Simulation summary

amorphous InGaZnO4 of low density (5.24 g/cm³), O atom (of a hydroxyl; neighbours Zn at 2.05 Å (which has 4 O), In at 2.16 Å (5 O); H at 0.962 Å; 0.96 Å from the defect) at interstitial H (charge -1; as a hydroxyl; nearest metals Zn at 2.7 Å, In at 2.8 Å, Ga at 2.8 Å, In at 3.0 Å and Zn at 3.1 Å) by HSE06 on r²SCAN geometries (remark: such values missed their lab check; a learned potential made the glass; metals trap two of the electrons, and in HSE06 such forms are almost never as stable as charge +1; includes a lasting rearrangement of the glass) → quadrupole coupling C_Q of ¹⁷O -7.34 MHz, field-gradient asymmetry η 0.59